First-principles data

Crystal & Space group & System & Theory & Remark & Result \\
\hline
amorphous InGaZnO$_4$ quenched at 270 K/ps & - & O atom (neighbours Zn at 1.87 Å (which has 4 O), Zn at 1.94 Å (5 O), Zn at 2.01 Å (5 O), Ga at 2.06 Å (4 O); 3.72 Å from the defect) at interstitial H (charge -1; as H on metal; nearest metals Ga at 1.7 Å, In at 2.3 Å, Ga at 2.5 Å, Ga at 2.6 Å and Zn at 3.1 Å) & HSE06 ΔSCF on r2SCAN geometries & not checked against measurements; a learned potential made the glass; usually not the lowest form at this charge; without the cell's charged background, about 0.2 eV higher per unit of positive charge & core-level O 1s binding-energy shift (relative to its element's mean in the defect-free film) -0.16 eV \\
amorphous oxide of Ga and Zn in the atomic ratio 1:1 & - & O atom (neighbours Ga at 1.84 Å (which has 4 O), Zn at 1.92 Å (4 O), Zn at 2.10 Å (4 O), Zn at 2.21 Å (4 O); 2.52 Å from the defect) at interstitial H (charge -1; as H on metal; nearest metals Zn at 1.7 Å, Zn at 1.8 Å, Ga at 2.5 Å, Zn at 3.1 Å and Ga at 3.3 Å) & LAK ΔSCF on r2SCAN geometries & not checked against measurements; a learned potential made the glass; usually not the lowest form at this charge; without the cell's charged background, about 0.2 eV higher per unit of positive charge & core-level O 1s binding-energy shift (relative to its element's mean in the defect-free film) -0.55 eV \\
hydroxylated α-Al$_2$O$_3$(0001) (15.3 bridging OH/nm²) & - & O atom (in C10H14IrO4; bonded to C; accepting 2 H bonds from O) of the adsorbed product of the step O-H* + Ir(acac)3 → O-Ir(acac)2* + Hacac, coverage 0.73 per nm² & r2SCAN ΔSCF on r2SCAN+rVV10 geometries & not checked against measurements; the product may have lower forms & core-level O 1s binding-energy shift (relative to O bonded to C and Ir in gaseous Ir(acac)3) -2.11 eV; initial-state part of the O 1s shift (relative to O bonded to C and Ir in gaseous Ir(acac)3) -1.58 eV; final-state (screening) part of the O 1s shift (relative to O bonded to C and Ir in gaseous Ir(acac)3) -0.53 eV \\
amorphous oxide of In and Zn in the atomic ratio 1:5 & - & random atom, defect-free & LAK ΔSCF on r2SCAN geometries & not checked against measurements; a learned potential made the glass & core-level O 1s binding-energy shift (relative to its element's mean in the defect-free film, highest of 16 sites) 0.66 eV; scatter (1σ) of the core-level O 1s binding-energy shift (over 16 sites) 0.34 eV; core-level O 1s binding-energy shift (relative to its element's mean in the defect-free film, mean over the 3 sites where it's bonded to 2 In and 2 Zn) -0.24 eV; core-level O 1s binding-energy shift (relative to its element's mean in the defect-free film, mean over the 7 sites where it's bonded to 1 In and 3 Zn) 0.20 eV; core-level O 1s binding-energy shift (relative to its element's mean in the defect-free film, mean over the 5 sites where it's bonded to 4 Zn) 0.00 eV; core-level Zn 2p binding-energy shift (relative to its element's mean in the defect-free film, mean over 4 sites) 0.06 eV \\
clean, distorted cubic TaN(100) surface & - & O atom (bonded to C, and to Ta of the surface) of intact adsorbed acetic acid, coverage 0.65 per nm² & RPBE ΔSCF on r2SCAN+rVV10 geometries & not checked against measurements; the thin slab distorts; the surface is metastable, as it has a lower form; the slab is probably too thin, so it may be 0.4 eV off; at best metastable, as a reacted form is lower & core-level O 1s binding-energy shift (relative to O bonded to C in gaseous AcOH, after adding the adsorbate-free surface's work function) -3.15 eV \\
stack of HfO$_2$ (monoclinic, (010) orientation) between TiN(001) electrodes with its oxygen content raised by 3.7 atoms/nm² & - & O atom (bonded to 1 Ti at 1.97 Å and 3 Hf at 2.10 to 2.82 Å; 3.1 Å from the defect's centre; 2.1 Å into the monoclinic HfO2(010) from the electrode's outer plane) at an N vacancy (in the electrode's outer plane) in a stack & LAK ΔSCF on r2SCAN geometries & atoms' shifts narrowly missed their lab check; one small model of the interface; the shift's zero is unsure by a few tenths of an eV & core-level O 1s binding-energy shift (relative to the mean line 3 to 5.5 Å from the metal in the monoclinic HfO2(010) without the defect) -0.37 eV \\
hydroxylated monoclinic HfO2(-111), with 2.3 terminal OH and 2.3 bridging OH per nm² & - & O atom (bonded to H and O, and to Hf of the surface; donating an H bond to O) of intact adsorbed H2O2, coverage 0.76 per nm² & HSE06 ΔSCF on r2SCAN+rVV10 geometries & not checked against measurements; less sure, as electrons probably drifted into a level that the hole pulls down & core-level O 1s binding-energy shift (relative to O bonded to H and O in gaseous H2O2) -2.06 eV \\
amorphous oxide of In and Zn in the atomic ratio 5:1 & - & O atom (neighbours In at 2.03 Å (which has 5 O), In at 2.03 Å (3 O), In at 2.12 Å (5 O); 2.92 Å from the defect) at an O vacancy holding one H (charge +1; as H on metal; the missing O was bonded to 1 In and 2 Zn; nearest metals In at 1.8 Å, Zn at 2.1 Å, Zn at 2.7 Å, In at 3.6 Å and In at 3.6 Å) & HSE06 ΔSCF on r2SCAN geometries & not checked against measurements; a learned potential made the glass; without the cell's charged background, about 0.2 eV higher per unit of positive charge & core-level O 1s binding-energy shift (relative to its element's mean in the defect-free film) 0.55 eV \\
Al$_2$O$_3$/cation-terminated In$_{0.5}$Ga$_{0.5}$As(001) & - & O atom (bonded to 3 Al at 1.77 to 1.92 Å; 5.5 Å from the defect's centre; 5.2 Å into the amorphous Al2O3 from the interface) at an O vacancy (charge 0; 5.8 Å into the amorphous Al2O3 from the interface) in a stack & PBEsol ΔSCF on HSE06 geometries & atoms' shifts narrowly missed their lab check; one small model of the interface; the alloy is an ordered stand-in; not converged with the cell's size & core-level O 1s binding-energy shift (relative to the same atom without the defect) 0.22 eV; initial-state part of the O 1s shift (relative to the same atom without the defect) 0.19 eV \\
pristine tungsten (110) substrate & - & O atom (bonded to C and Hf, and to W of the surface; one of 3 alike) of intact adsorbed Hf(OMe)4, coverage 0.88 per nm² & RPBE ΔSCF on r2SCAN+rVV10 geometries & not checked against measurements & core-level O 1s binding-energy shift (relative to O bonded to C and Hf in gaseous Hf(OMe)4, after adding the adsorbate-free surface's work function) -0.39 eV \\
amorphous oxide of In and Zn in the atomic ratio 1:3 & - & O atom (neighbours Zn at 1.94 Å (which has 4 O), In at 2.03 Å (5 O), Zn at 2.06 Å (4 O), Zn at 2.09 Å (6 O); 2.53 Å from the defect) at interstitial H (charge -1; as H on metal; nearest metals Zn at 1.7 Å, Zn at 1.7 Å, Zn at 2.9 Å, In at 2.9 Å and Zn at 3.1 Å) & r2SCAN ΔSCF & not checked against measurements; a learned potential made the glass; usually not the lowest form at this charge; without the cell's charged background, about 0.2 eV higher per unit of positive charge & core-level O 1s binding-energy shift (relative to its element's mean in the defect-free film) -0.52 eV \\
ZnO & - & Sn–vacancy complex (Sn$_{Zn}$–V$_{Zn}$), charge 0, atom: O with 1 Sn at 1.93 Å and 2 Zn at 1.95 Å, 1.9 Å from the defect & HSE06 ΔSCF on r2SCAN geometries & such values missed their lab check & core-level O 1s binding-energy shift (relative to the perfect crystal) 0.20 eV \\
amorphous In-Ga-Zn oxide (In:Ga:Zn = 5:1:6) & - & O atom (of those within 4 Å) whose 1s level changes most at an O vacancy (charge 0) & r2SCAN ΔSCF & not checked against measurements; a learned potential made the glass; some sites may ionize in a larger cell; some sites include a lasting rearrangement of the glass & core-level O 1s binding-energy shift (relative to its element's mean in the defect-free film, mean over 15 sites) 0.08 eV; core-level O 1s binding-energy shift (relative to its element's mean in the defect-free film, lowest of 15 sites) -1.26 eV; core-level O 1s binding-energy shift (relative to its element's mean in the defect-free film, highest of 15 sites) 0.87 eV; scatter (1σ) of the core-level O 1s binding-energy shift (over 15 sites) 0.51 eV \\
SiO2 on Si(001) & - & O atom (bonded to 2 Si at 1.61 to 1.62 Å with an angle of 131°; 3.4 Å from the defect's centre; 1.4 Å into the amorphous SiO2 from the interface) at a Si dangling bond (backed by three Si, a model of the Pb1 centre) (charge 0; spin moment 1 μB; 0.7 Å into the Si from the interface) in a stack & HSE06 ΔSCF & atoms' shifts narrowly missed their lab check; one small model of the interface; the mean of any spin-split line & core-level O 1s binding-energy shift (relative to the mean line inside the amorphous SiO2 without the defect) -0.73 eV \\
amorphous Al2O3 on amorphous SiO2 & - & O atom (bonded to 3 Al at 1.78 to 1.85 Å; 2.5 Å from the defect's centre; 0.7 Å into the amorphous Al2O3 from the interface) at interstitial H (charge -1; 0.3 Å into the amorphous SiO2 from the interface) in a stack & r2SCAN ΔSCF on HSE06 geometries & atoms' shifts narrowly missed their lab check; one small model of the interface; includes a wider rearrangement of the stack; atoms move off their sites & core-level O 1s binding-energy shift (relative to the mean line inside the amorphous Al2O3 without the defect) -0.74 eV \\
(101) surface of α-cristobalite SiO$_2$ bearing 2.4 trimethylsiloxy and 2.4 OH groups per square nanometer & - & O atom (in C2HF3O2; bonded to C, and to Si of the surface) of reacted CF3COOH (turned into C3H4F3O2 (with CH3 from the slab, on Si)), coverage 0.61 per nm² & r2SCAN ΔSCF on r2SCAN+rVV10 geometries & not checked against measurements; one of several forms of this termination; other products may be lower & core-level O 1s binding-energy shift (relative to O bonded to C in gaseous CF3COOH) -2.34 eV; initial-state part of the O 1s shift (relative to O bonded to C in gaseous CF3COOH) -1.04 eV; final-state (screening) part of the O 1s shift (relative to O bonded to C in gaseous CF3COOH) -1.30 eV \\
β-Ga2O3 & C2/m & Sn on Ga's site next to a vacancy of O, charge +1, on the O site with 3 Ga at 1.84 to 1.94 Å and the Ga site with 4 O at 1.84 to 1.87 Å, atom: O with 2 Ga at 1.84 to 1.94 Å and 1 Sn at 2.05 Å, 2.0 Å from the defect & PBEsol ΔSCF on r2SCAN geometries & such values missed their lab check & core-level O 1s binding-energy shift (relative to the same site in the perfect crystal) -0.07 eV; core-level O 1s binding-energy shift (relative to the mean over O's sites in the perfect crystal) 0.04 eV \\
Ru(0001)/a-Al$_2$O$_3$/Ru(0001) & - & O atom (bonded to 4 Al at 1.91 to 1.98 Å; 4.7 Å into the amorphous Al2O3 from the electrode's outer plane) in a stack & PBEsol ΔSCF on r2SCAN geometries & atoms' shifts narrowly missed their lab check; one small model of the interface; the stack has a lower, rebuilt form; the shift's zero is unsure by a few tenths of an eV & core-level O 1s binding-energy shift (relative to the mean line 3 to 5.5 Å from the metal in the amorphous Al2O3) 0.41 eV; initial-state part of the O 1s shift (relative to the mean line 3 to 5.5 Å from the metal in the amorphous Al2O3) 0.40 eV; final-state (screening) part of the O 1s shift (relative to the mean line 3 to 5.5 Å from the metal in the amorphous Al2O3) 0.01 eV \\
pristine (001) facet of C54-type TiSi$_2$ & - & O atom (bonded to H and C, and to Ti of the surface) of intact adsorbed hexafluoroacetylacetone (enol), coverage 0.64 per nm² & r2SCAN ΔSCF on r2SCAN+rVV10 geometries & not checked against measurements; the thin slab distorts; the surface is metastable, as it has a lower form & core-level O 1s binding-energy shift (relative to O bonded to H and C in gaseous Hhfac, after adding the adsorbate-free surface's work function) -2.43 eV; initial-state part of the O 1s shift (relative to O bonded to H and C in gaseous Hhfac, after adding the adsorbate-free surface's work function) -0.14 eV; final-state (screening) part of the O 1s shift (relative to O bonded to H and C in gaseous Hhfac, after adding the adsorbate-free surface's work function) -2.29 eV \\
bare CoSi2(111), ending in a Si-Co-Si trilayer & - & O atom (bonded to C, and to Si of the surface; accepting an H bond from O) of intact adsorbed acetylacetone (enol), coverage 0.91 per nm² & RPBE ΔSCF on r2SCAN+rVV10 geometries & not checked against measurements & core-level O 1s binding-energy shift (relative to O bonded to C in gaseous Hacac, after adding the adsorbate-free surface's work function) -0.85 eV \\
amorphous phase of In-Ga-Zn-O with 3:1:1 cation stoichiometry & - & O atom (neighbours In at 2.04 Å (which has 5 O), In at 2.11 Å (5 O), In at 2.15 Å (6 O); 2.53 Å from the defect) at an O vacancy holding two H (charge 0; as two H on metals; the missing O was bonded to 3 In and 1 Ga; nearest metals Ga at 1.8 Å, In at 2.3 Å, In at 2.7 Å, In at 2.7 Å and In at 3.4 Å) & HSE06 ΔSCF on r2SCAN geometries & not checked against measurements; a learned potential made the glass & core-level O 1s binding-energy shift (relative to its element's mean in the defect-free film) -0.52 eV \\
bare Pnma-NiSi(010) (shortest cell edge along b) & - & O atom (in C5MoO5; bonded to C; one of 5 alike) of reacted Mo(CO)6 (split into C5MoO5 (on Ni and Si) and CO (on Ni)), coverage 0.89 per nm² & RPBE ΔSCF on r2SCAN+rVV10 geometries & not checked against measurements; the thin slab distorts; the surface is metastable, as it has a lower form; other products may be lower; a charge-transfer final state, so the main line may lie higher & core-level O 1s binding-energy shift (relative to O bonded to C in gaseous hexacarbonylmolybdenum, after adding the adsorbate-free surface's work function) -2.32 eV \\
amorphous oxide of Ga and Zn in the atomic ratio 1:5 & - & O atom (neighbours Ga at 1.88 Å (which has 4 O), Zn at 1.96 Å (4 O), Zn at 2.09 Å (4 O), Zn at 2.18 Å (4 O); 2.66 Å from the defect) at an O vacancy (charge +2; the missing O was bonded to 1 Ga and 2 Zn; nearest metals Zn at 2.3 Å, Zn at 2.6 Å, Zn at 2.7 Å, Zn at 2.7 Å and Ga at 3.1 Å) & r2SCAN ΔSCF & not checked against measurements; a learned potential made the glass; includes a lasting rearrangement of the glass; without the cell's charged background, about 0.2 eV higher per unit of positive charge & core-level O 1s binding-energy shift (relative to its element's mean in the defect-free film) 0.28 eV \\
amorphous phase of In-Ga-Zn-O with 2:1:1 cation stoichiometry & - & O atom (neighbours Ga at 1.84 Å (which has 3 O), Ga at 1.85 Å (4 O), In at 2.32 Å (5 O); 2.38 Å from the defect) at an O vacancy holding one H (charge -1; as H on metal; the missing O was bonded to 1 In, 1 Ga and 2 Zn; nearest metals In at 1.8 Å, Zn at 2.0 Å, Zn at 2.3 Å, Ga at 2.7 Å and Ga at 3.5 Å) & HSE06 ΔSCF on r2SCAN geometries & not checked against measurements; a learned potential made the glass; it may ionize in a larger cell; metals trap two of the electrons, and in HSE06 such forms are almost never as stable as charge +1; without the cell's charged background, about 0.2 eV higher per unit of positive charge & core-level O 1s binding-energy shift (relative to its element's mean in the defect-free film) -0.16 eV \\